{"formula": "*Si3H8 decomposition to *SiH3SiH2 + *SiH3 over the Si-terminated (10-12) facet of NbSi2 already covered by 5.2 I adatoms per nm²", "case": "1.53 nm² surface supercell", "xc": "rev-vdW-DF2", "remark": "DFT didn't follow the whole path", "Si–Si distance at the transition state (breaking bond) [Å]": 2.71, "absolute value of the transition-state imaginary frequency, frozen slab [cm⁻¹]": 77, "Q_ads^TS (Bader, net) [e]": 0.07, "ZPVE correction to the forward barrier height [eV]": -0.02}